HSE06@PBE predicts that Cd4SeTeS2 (Amm2) (+1.6% biaxial strain in the (100) plane) has a calculated bandgap of 0.88 eV. rMS-RPBEl gives La₃Ni₂S₆ (I4/mmm) (-2.4% equibiaxial strain in (001)) a calculated bandgap of 0.00 eV. HSE06 hybrid DFT predicts that CaY₂Au₂AgIn₃ (Cm) has a calculated bandgap of 0.00 eV. HISS gives Ag₁₃In₃ (Amm2) a calculated bandgap of 0.00 eV. vdW-DF predicts that Ca4Ag3Ge (R-3m) has a calculated bandgap of 0.00 eV. DFT-LDA predicts that CO₂ (Pbcn) (at a pressure of 1.5 GPa) has a calculated bandgap of 6.54 eV. HSE06 hybrid DFT gives Ta₄VTi₅ (P4/mmm) (fixed Ta₄VMn₅ cell) a calculated bandgap of 0.00 eV. PBEsol+DMFT predicts that Nd₂MnIr₄As₃ (P4̄m2) (remark: 4f levels left out) has a calculated bandgap of 0.00 eV. HSE06+D3 predicts that C₄H₂₀B₄Cl₂N₂O₆ (P1̄) (+2.4% strain along the [010] axis, no transverse cell relaxation) has a calculated bandgap of 5.42 eV. r2SCAN meta-GGA predicts that Y₂V₂CSi₂ (C2/m) has a calculated bandgap of 0.00 eV. HSE06 hybrid DFT predicts that UAu₂ (Cmmm) (+3% biaxial strain parallel to (001), zero out-of-plane strain) has a calculated bandgap of 0.00 eV. OFR2 predicts that WFe₆Ir (P4/mmm) has a calculated bandgap of 0.00 eV. HSE06 hybrid DFT predicts that CaLa₂TiP₄ (P2/m) has a calculated bandgap of 0.00 eV. AM05 gives In3SiSn4 (Cmmm) a calculated bandgap of 0.00 eV. r2SCAN meta-GGA predicts that Pb₂CdSn₂S₅ (R3̄m) has a calculated bandgap of 0.46 eV. GW (G₀W₀@r2SCAN) gives ZnY₂SiN₄ (I4̄2m) a calculated bandgap of 1.77 eV. HSE06 hybrid DFT gives Zr₈OsRu (P1̄) (+1.6% strain along the [001] axis, no transverse cell relaxation) a calculated bandgap of 0.00 eV. AM05 gives Pt₃Ti₂CuAl₆ (Cmmm) a calculated bandgap of 0.00 eV. MS-B86bl gives MgSnP2O8 (C2/m) (+1% biaxial strain in the (010) plane) a calculated bandgap of 3.50 eV. HSE06 hybrid DFT predicts that CoC4N2H4Br2 (Cmmm) (on the lattice of CoC4N2H4Cl2) (remark: doubtful) has a calculated bandgap of 1.48 eV. HSEsol gives V2PdAg (P4/mmm) a calculated bandgap of 0.00 eV. vdW-DF2 predicts that ZrW₂MoC₄ (C2/m) has a calculated bandgap of 0.00 eV. HSE12s gives FeCoMn (Pnma) a calculated bandgap of 0.00 eV. DFT (PBEsol) gives MnPd5As (P4/mmm) (remark: not the ground state) a calculated bandgap of 0.00 eV.